Calculated properties

Ru-decorated Σ5 (310)[001] symmetric tilt grain boundary in bcc W, solute coverage 1.26 atoms/nm² by PBEsol (remark: the same calculation in r2SCAN missed its lab check) => min. E_seg, E(most stable segregation site) − E(most stable site in bulk W) -0.99 eV